{"compound": "monoclinic Gd2Ge2O7", "space_group": "C2/m", "method": "PBEsol", "Debye temperature ΘD from the average sound velocity [K]": 365.6}
{"compound": "orthorhombic CaNi5Al7", "space_group": "Imm2", "method": "r2SCAN", "average DOS within approximately ±0.4 eV of the Fermi level [states/eV per atom]": 0.450}
{"compound": "Nb2RhS6", "space_group": "C2/m", "system": "sheet, 2 layers", "method": "r2SCAN+D3(BJ)", "average nearest-neighbor distance ⟨dNN⟩ [Å]": 2.384, "thickness d from the bottommost to the topmost atom [Å]": 9.551, "mean interlayer distance [Å]": 5.908}
{"compound": "tetragonal SrPdAgGe2", "space_group": "I-4m2", "system": "indium-on-palladium substitution, 1 in 5", "method": "r2SCAN+rVV10", "substitution energy E_sub [eV]": 0.48}
{"compound": "rhombohedral LuMoN3", "space_group": "R3c", "method": "vdW-DF-cx", "conduction-band effective mass [m0]": 0.56}
{"compound": "cubic BaSrNiMoO6", "space_group": "F-43m", "method": "r2SCAN", "largest atomic spin magnetic moment [μ_B]": 1.672}
{"compound": "cubic RbNa2Bi", "space_group": "Fm-3m", "system": "(110) surface plane, 16.9 Å film", "method": "HISS", "IP [eV]": 3.00}
{"compound": "cubic TiIrPdCu", "space_group": "F-43m", "system": "(110) surface plane, 8.5 Å film", "method": "r2SCAN+SOC", "remark": "doubtful: the cells may differ in a second way, such as a distortion that only some of them made, so their differences needn't come from the stated change", "work function [eV]": 4.57}
{"compound": "tetragonal RhCu", "space_group": "I4_1/amd", "system": "(110) surface plane, 11.7 Å film", "method": "r2SCAN", "work function [eV]": 4.63}
{"compound": "Ta2Ru5Co", "space_group": "P4/mmm", "system": "Nb substituting for Ta (next to 4 Co and 8 Ru), 25% Nb", "method": "WC", "average DOS within approximately ±0.4 eV of the Fermi level [states/eV per atom]": 1.147}
{"compound": "cubic MgTiIrAl", "space_group": "F-43m", "method": "HSE06", "computed largest energy gap near the Fermi level [eV]": 1.625, "computed HOMO-LUMO energy gap ΔEHL [eV]": 1.625}
{"compound": "orthorhombic K7NaO4", "space_group": "Imm2", "method": "PBE0", "computed bandgap energy [eV]": 2.59}
{"compound": "In2AuCoSb2", "space_group": "R-3m", "method": "PBEsol", "volume per atom [Å3/atom]": 21.9}
{"compound": "tetragonal YRhAl5", "space_group": "P4/mmm", "method": "PET-OMat-S (machine-learned potential)", "formation energy from the elements [eV atom⁻¹]": -0.62}
{"compound": "tetragonal Ca2CoNiO2", "space_group": "I-42m", "method": "TM", "average DOS within approximately ±0.4 eV of the Fermi level [states/eV per atom]": 0.437, "spin polarisation in the vicinity of the Fermi level [%]": -80.89, "largest atomic spin magnetic moment [μ_B]": 1.027}
{"compound": "orthorhombic Ga4TeSe3", "space_group": "Pmn2_1", "system": "neutral tellurium monovacancy, 32-atom cell, from the pure elements", "method": "PBEsol+D3(BJ)", "remark": "doubtful: it includes the strain energy of another functional's geometry", "E_f [eV]": 2.68}
{"compound": "CuGaGe", "space_group": "F-43m", "system": "Cd substituting for Ga, 1 in 8", "method": "SG4", "average DOS within approximately ±0.4 eV of the Fermi level [states/eV per atom]": 0.346}
{"compound": "rhombohedral TaS2", "space_group": "R-3m", "method": "rVV10", "average DOS within approximately ±0.4 eV of the Fermi level [states/eV per atom]": 0.493}
{"compound": "orthorhombic Al5AsSb4", "space_group": "Imm2", "method": "PBEsol", "conduction-band effective mass [m0]": 0.37}
{"compound": "tetragonal Hf4VN4", "space_group": "I4/m", "system": "(100) surface plane, 6.9 Å film", "method": "PBEsol", "surface energy γ [J/m2]": 2.18}
{"compound": "tetragonal CaPtSiGe2", "space_group": "I4mm", "system": "(100) surface plane, 17.4 Å film", "method": "WC", "work function [eV]": 4.12}
{"compound": "tetragonal TiPt", "space_group": "P4/mmm", "system": "(110) surface plane, 17.7 Å film", "method": "r2SCAN", "work function [eV]": 4.31}
{"compound": "monoclinic Au5Zn2", "space_group": "C2/c", "system": "(001) surface plane, 11.0 Å film", "method": "HSE06", "average DOS within approximately ±0.2 eV of the Fermi level [states/eV per atom]": 0.242}
{"compound": "trigonal HfSnPtS6", "space_group": "P312", "system": "nanosheet, 1 layer", "method": "HISS", "computed bandgap energy [eV]": 2.87}
{"compound": "AuSn", "system": "film, in (110) orientation,, about 15 Å thick, with Ag for the outermost Au", "method": "LDA", "average DOS within approximately ±0.2 eV of the Fermi level [states/eV per atom]": 0.452}
{"compound": "beta-MoB2", "space_group": "R-3m", "system": "copper-on-molybdenum substitution, 1 in 8", "method": "r2SCAN", "lattice parameter along the a axis [Å]": 3.003, "lattice constant c [Å]": 20.97, "⟨d⟩ from the doped site to its 10 NNs [Å]": 2.391, "relative change in volume per atom [%]": -0.218}
{"compound": "monoclinic InBi3SSeTe4", "space_group": "Cm", "method": "OFR2", "remark": "doubtful", "hole eff. mass (directional harmonic avg.) [m0]": 0.309}
{"compound": "trigonal Hf4Sb2AsP", "space_group": "P-3m1", "system": "(11-20) surface plane, 3.8 Å film", "method": "PBEsol", "work function [eV]": 4.58}
{"compound": "perovskite Ti3AlC", "system": "magnesium-on-aluminum substitution, 1 in 8", "method": "HSE06", "remark": "doubtful: it includes the strain energy of another functional's geometry", "substitution energy E_sub [eV]": 1.21}
{"compound": "Mo5Se8Te2", "system": "nanosheet", "method": "HSE06", "computed largest energy gap near the Fermi level [eV]": 1.954, "computed HOMO-LUMO energy gap ΔEHL [eV]": 1.954}
{"compound": "monoclinic Mg2Pd3Zn4", "space_group": "C2/m", "system": "(010) surface plane, 7.8 Å film", "method": "PBEsol", "surface energy γ [J/m2]": 1.36}
{"compound": "rhombohedral Ta4Co3IrGe4", "space_group": "R3m", "method": "HSE06", "remark": "doubtful: it includes the strain energy of another functional's geometry", "formation energy from the elements [eV atom⁻¹]": -0.07}